A Ta_Si (q = 0) center in Ta4CoSi (#97) (supercell of 24 atoms) was studied in WC, where its density of electronic states g(E) within roughly 0.4 eV on either side of the Fermi level equals 0.852 states/eV per atom. A Ga_Ge center (site 1 of 8) in Y4FeGe8 (#25) (site fraction 1/16) was studied in v2-sregTM, where its density of electronic states g(E) within roughly 0.4 eV on either side of the Fermi level equals 0.512 states/eV per atom, its degree of spin polarisation around E_F equals -18.46 %, its total magnetization of the cell equals 3.43 μ_B and its largest local spin magnetic moment μ_spin equals 1.628 μ_B. CsRbBr2F2 (#63) was studied in hybrid DFT (HSE06), where its volume per atom equals 29.8 Å^3/atom. Within DFT (r2SCAN), a Ba_Sr center in SrAu4Sn (#216) (site fraction 1/4) is found to have a lattice constant a of 8.060 Å, a mean distance between the dopant and its 16 nearest neighbours of 3.435 Å and a relative variation of the volume per atom of 1.400 %. the (010) LiC2HO2 surface (#2) (14.1 Å thick film) was studied in hybrid DFT (HSE06), where its specific surface energy equals 0.28 J m⁻². A Sn_Ga center in Ir3Ga2Al (#123) (site fraction 1/8) was studied in PET-MAD-S 1.6 (machine-learned potential) (remark: doubtful: it relaxed to a cell whose proportions differ from the given one's by over 8%), where its energy of substitution equals 1.59 eV. A Ni_Co center in CoAl11 (#164) (site fraction 1/4) was studied in DFT (r2SCAN), where its density of electronic states g(E) within roughly 0.4 eV on either side of the Fermi level equals 0.402 states/eV per atom and its degree of spin polarisation around E_F equals -6.03 %. Within TASK, an ultrathin sheet of InGa5Se2S4 (#8) (2L) (remark: doubtful) is found to have an electron affinity χ of 3.55 eV. Within DFT-PBEsol, Hf2W2C3 (#2) is found to have a density of electronic states g(E) within roughly 0.4 eV on either side of the Fermi level of 0.368 states/eV per atom. Within optB86b-vdW, MgAg2GeSe4 (#82) (remark: doubtful: it includes the strain energy of another functional's geometry) is found to have a formation enthalpy of -0.41 eV atom⁻¹. Within DFT (r2SCAN), a Cl_S center (site 1 of 3) in Ba2HfS4 (#11) (site fraction 1/16) is found to have a lattice constant a of 7.291 Å, a b lattice parameter of 7.048 Å, a lattice parameter c of 8.764 Å, a mean distance between the dopant and the closest atom of 2.466 Å and a relative variation of the volume per atom of -0.296 %. Within DFT (LDA), Ir2Rh3Co5 (#156) is found to have a formation enthalpy of 0.08 eV atom⁻¹. The (11-20) surface of SrCaNi3 (P3m1) (4.0 Å film) was studied in DFT-PBEsol, where its electron work function equals 3.25 eV. Within DFT-PBEsol, Co7Ag (#1) is found to have a lattice constant a of 2.522 Å, a b lattice parameter of 4.364 Å and a lattice parameter c of 8.513 Å. Within DFT (r2SCAN), the (100) MnCo5Zn2 surface (#139) (4.0 Å thick film) is found to have a specific surface energy of 1.74 J m⁻². The (110) surface of FeNi5 (P4/mmm) (5.2 Å film) was studied in DFT (r2SCAN), where its electron work function equals 4.87 eV. A S_O center in SrZnC2O6 (#148) (2.38% S-doped) was studied in HSEsol, where its calculated largest energy gap near the Fermi level equals 5.127 eV and its calculated energy separation between the highest filled and lowest empty states equals 5.127 eV. Within DFT (r2SCAN), a V_Mo (q = 0) center in TiNbMo2 (#225) (32-atom supercell, elemental reference states) is found to have a ΔE_f of 2.49 eV. A Cu_Pt (q = 0) center (5-fold site) in Y2Pt3CuGa4 (#115) (30-atom supercell, elemental reference states) was studied in MACE-MPA-0 (machine-learned potential), where its ΔE_f equals 1.40 eV. Within hybrid DFT (HSE06), the (100) surface of Li2RaGeSe4 (I-42m) (7.0 Å film) is found to have a mean nearest-neighbour distance of 2.524 Å, a geometric slab thickness excluding atomic radii of 6.402 Å and a minimum nearest-neighbour distance of 2.331 Å. Within hybrid DFT (HSE06), a La_Sr center in SrSc2O4 (strontium scandate) (#63) (site fraction 1/6) is found to have a calculated largest energy gap near the Fermi level of 4.173 eV and a calculated energy separation between the highest filled and lowest empty states of 0.000 eV. Within r2SCAN+SOC, the (110) Zr2Ag3 surface (#139) (7.1 Å thick film) (remark: doubtful: it includes the strain energy of another functional's geometry) is found to have a specific surface energy of 1.53 J m⁻². An ultrathin sheet of PtSn2Nb2S10 (#8) (1 layer thick) was studied in DFT (LDA) (remark: doubtful: it includes the strain energy of another functional's geometry), where its formation enthalpy equals -0.71 eV atom⁻¹. Within DFT (r2SCAN), Ba2MgB2S6 (#12) is found to have a volume per atom of 22.7 Å^3/atom. Within DFT-PBEsol, the (101) LaGa6 surface (#125) (7.1 Å thick film) is found to have a mean nearest-neighbour distance of 2.670 Å, a geometric slab thickness excluding atomic radii of 6.403 Å and a minimum nearest-neighbour distance of 2.479 Å. Within DFT (r2SCAN), the (10-10) MoPt5 surface (#189) (16.6 Å thick film) is found to have a density of electronic states g(E) within roughly 0.2 eV on either side of the Fermi level of 1.087 states/eV per atom. Within DFT-PBEsol, a neutral Ti vacancy in MgTiCu4 (P4/mmm) (24-atom cell) (remark: doubtful) is found to have a total magnetization of the cell of 0.732 μ_B. Within r2SCAN+rVV10, PbSn3Se4 (Pm) is found to have a volume per atom of 27.2 Å^3/atom. Within DFT-PBEsol, SiC3O8 (#5) is found to have a volume per atom of 10.0 Å^3/atom. A B_Si center in Li2SiO3 (lithium metasilicate) (#36) (site fraction 1/6) was studied in DFT (r2SCAN), where its energy of substitution equals 3.73 eV. Within HSE12s, the (010) FeIr5 surface (#8) (6.8 Å thick film) (remark: doubtful: it includes the strain energy of another functional's geometry) is found to have a specific surface energy of 2.93 J m⁻². Within DFT (r2SCAN), a V_N (q = 0) center (site 4 of 5) in InGa5N5As (#8) (supercell of 36 atoms) is found to have a mean radial shift ⟨Δr⟩ of the defect's first neighbours (negative if inward) of -0.106 Å and a maximum atomic displacement in the host lattice of 0.274 Å.